First-principles data

DFT (r2SCAN) run on orthorhombic CaNi5 (Imma, orthorhombic) finished: reflectivity at 450 nm = 54 %, reflectivity at 550 nm = 61 %, reflectivity at 633 nm = 63 %, reflectivity at 650 nm = 63 %
DFT (r2SCAN) run on tetragonal Pd4PtSb2 (P4/mmm, tetragonal) finished: cell volume per atom = 18 A^3/atom
r2SCAN+rVV10 run on monoclinic Cl2K (C2/m, monoclinic) finished: effective mass of electrons = 2.20 m_0
DFT (r2SCAN) run on tetragonal Ba9Ge4O (I4/m, tetragonal) finished: E_g (r2SCAN, no SOC) = 0.31 eV